[GGA-PBEsol] AlGaIn5N7 in R3m, -0.5% uniaxial strain along [0001] (remark: doubtful): hole effective mass (harmonic mean over directions) = 0.645 m₀
[LDA] GaYB2O6 in R-3: hole effective mass (harmonic mean over directions) = 2.253 m₀
[TASK] neon in Im-3m, +3% biaxial strain in the (001) plane, other dimensions held (remark: doubtful): hole effective mass (harmonic mean over directions) = 7.776 m₀
[r²SCAN] scheelite-type LuVO4 in I41/a, +2.4% uniaxial strain along [100] (remark: doubtful): hole effective mass (harmonic mean over directions) = 2.041 m₀